{"compound": "C18H14O4S3", "space_group": "P2_1", "method": "r2SCAN+rVV10", "average QTAIM atomic volume of C [Å³]": 10.8, "average QTAIM atomic volume of H [Å³]": 6.3, "average QTAIM atomic volume of O [Å³]": 19.3, "average QTAIM atomic volume of S [Å³]": 13.1}